Calculated properties

r²SCAN+rVV10//rev-vdW-DF2 predicts that CHOH* → HCO* + H* on the Al-terminated RuAl(100) surface (remark: the same calculation in rev-vdW-DF2 missed its lab check) has an activation barrier from the adsorbed reactant of 0.68 eV.
r²SCAN+rVV10//rev-vdW-DF2 gives SiClCH2CHCH2* → SiCH2CHCH2* + Cl* on Ni/Si-terminated NiSi(111) (remark: the same calculation in rev-vdW-DF2 missed its lab check; the surface itself rearranges) an activation barrier from the adsorbed reactant of 0.26 eV.